Computed values

We ran r2SCAN on interstitial B ($\mathrm{B_{i}}$) in Mg$_{6}$BaGe$_{2}$ (space group P4/mmm) and found that its binding energy of one added B atom is -1.40 eV, its volume that one added B atom takes up is 9.4 Å³ and its change of the cell's net moment with one B atom added is 0.00 μB.